First-principles data

formula; space group; theory; result
rhombohedral Sn2TlNaI6; No. 146; r2SCAN+rVV10; E_form -0.71 eV atom⁻¹
monoclinic ordered AgTe0.5S0.5; No. 8; r2SCAN+rVV10; "V_zz at the Ag nucleus -15.6 ×10²¹ V/m²; Ag-site field-gradient asymmetry parameter 0.21; V_zz at the Te nucleus 72.4 ×10²¹ V/m²; Te-site field-gradient asymmetry parameter 0.17; V_zz at the S nucleus 16.0 ×10²¹ V/m²; S-site field-gradient asymmetry parameter 0.06"
hexagonal ordered Rb0.5K0.5ScS2; No. 187; DFT (r2SCAN); "electron DOS mass m_de 1.9 m_e; conduction-band effective DOS at 300 K 6.4e+19 cm⁻³; energy offset of the second conduction band from the first 0.15 eV; m_h* 0.86 m_e; valence band DOS mass 3.0 m_e; 300 K effective density of valence-band states N_V 1.3e+20 cm⁻³"
orthorhombic ordered YIn0.25Ga0.75; No. 25; DFT (r2SCAN); "C44 41.3 GPa; C55 43.3 GPa; C66 71.4 GPa"
monoclinic AsPSe4; No. 15; r2SCAN+rVV10; "distance to the convex hull 112 meV per atom; crystal binding energy relative to isolated atoms 2.88 eV atom⁻¹; density ρ 3.96 g/cc"
Ba2OSe; I-42d; r2SCAN+rVV10; "V_zz at the Ba nucleus 16.2 ×10²¹ V/m²; Ba-site field-gradient asymmetry parameter 0.83; abs(C_Q) for Ba 92.4 MHz; highest pure quadrupole resonance frequency of barium 51.3 MHz; V_zz at the O nucleus 0.71 ×10²¹ V/m²; O-site field-gradient asymmetry parameter 0.00"
monoclinic La2AsN; No. 13; r2SCAN+rVV10; "V_zz at the As nucleus -3.18 ×10²¹ V/m²; As-site field-gradient asymmetry parameter 0.13; abs(C_Q) for As 23.9 MHz; highest pure quadrupole resonance frequency of arsenic 12.0 MHz; V_zz at the N nucleus 1.97 ×10²¹ V/m²; N-site field-gradient asymmetry parameter 0.54"
tetragonal AgSrF4; No. 88; hybrid DFT (HSE06); calculated E_g (direct) 3.13 eV
tetragonal Ni5SbSe2; No. 139; r2SCAN+rVV10; "Ni–Se nearest-neighbor distance 2.32 angstrom; closest Ni–Ni contact distance 2.58 angstrom; Ni–Sb nearest-neighbor distance 2.58 angstrom"
monoclinic IrLa6Cl11; No. 12; hybrid DFT (HSE06); calculated E_g 1.32 eV
rhombohedral MoBe2RbF8; No. 148; r2SCAN+U; "V_zz at the Rb nucleus 6.25 ×10²¹ V/m²; Rb-site field-gradient asymmetry parameter 0.00; abs(C_Q) for Rb 20.2 MHz; highest pure quadrupole resonance frequency of rubidium 10.1 MHz; V_zz at the Be nucleus -0.43 ×10²¹ V/m²; Be-site field-gradient asymmetry parameter 0.00"
orthorhombic Pd3NiSb2; No. 72; DFT (r2SCAN); "Re(ε) at 633 nm -6.4; ε_2 at 633 nm 12"
tetragonal In5HfSc4; No. 123; DFT (r2SCAN); density of states at the Fermi energy 0.50 per eV per atom
Rb2Ag2US4; C2/m; hybrid DFT (HSE06); calculated E_g (direct) 2.31 eV
cubic Mn2AgS4; No. 227; DFT (r2SCAN); "free-carrier plasma energy without interband screening 2.21 eV; energy of the lowest plasmon mode 19.38 eV; solar absorptance at zero transmittance 61 %; luminous transmittance of a 10 nm thick film 48 %; mean ε2 over 800–2500 nm (interband only, no Drude term) 14"
orthorhombic calcium orthostannate; No. 55; r2SCAN shifted to the HSE06 gap; "RI (long-wavelength limit) 1.87; ε_∞ 3.48; real part of the complex refractive index at 589 nm 1.90; Δn(λ → ∞) 0.034; Δn at 589 nm 0.035; ν_d 41"
monoclinic Ce2TlK3Se6; No. 12; r2SCAN+rVV10 shifted to the HSE06 gap; "n(589 nm, E ⊥ ab) 2.77; index of refraction for a-polarized light (589 nm) 3.52; refractive index at 589 nm for light polarized along b 3.53"
tetragonal Ga2Rh4FeCr; No. 123; DFT (r2SCAN); mean ε2 over 800–2500 nm (interband only, no Drude term) 31
monoclinic C6H8Cl2N4O8; No. 14; r2SCAN+rVV10 shifted to the HSE06 gap; "E_onset (direct absorption, α = 1/μm) 5.53 eV; calculated absorption threshold measured from the band-gap energy 0.45 eV; E_onset (direct absorption, α = 10/μm) 5.56 eV; optical absorption coefficient for vertical transitions at a wavelength of 589 nm 0.00 per μm; ideal solar cell efficiency η (thickness L = 0.5 μm, direct absorption) 0.0 %"
hexagonal Co3TeO8; No. 186; r2SCAN+U shifted to the HSE06 gap; "n_⊥c (λ = 589 nm) 2.44; refractive index along the c axis at 589 nm 2.75"
Ni3RhAl4; P4/mmm; DFT (r2SCAN); "Re(ε) at 633 nm -1.8; ε_2 at 633 nm 7.9"
tetragonal Pt7MgSb2P2; No. 139; DFT (r2SCAN); "modulus of rigidity 57.8 GPa; Young modulus 154 GPa; ν 0.33; density ρ 12.9 g/cc; bulk modulus B 155 GPa; Ranganathan–Ostoja-Starzewski anisotropy index 0.86"
trigonal RbK2GdAs2O8; No. 164; DFT (r2SCAN); "distance to the convex hull 6 meV per atom; crystal binding energy relative to isolated atoms 4.69 eV atom⁻¹; density ρ 4.29 g/cc"
CoC2N4H2; Pnnm; DFT (r2SCAN); "m_h* along c 3.0 m_e; effective mass of holes in the a direction 4.0 m_e; b-axis hole effective mass 4.4 m_e"